r²SCAN+rVV10 predicts that acetone adsorbed on Si(111), with one H on each top Si atom (undissociated, 0.87 molecules/nm²) (remark: at best metastable, as a reacted form is lower in r2SCAN+rVV10) has a net Bader charge on the adsorbate of -0.01 e and a vacuum level shift on adsorption of -0.41 eV.